Calculations on Sn$_2$GaTi$_6$ (space group P$\bar{6}$2m) with HSE12s yield a calculated electronic band gap of 0.00 eV.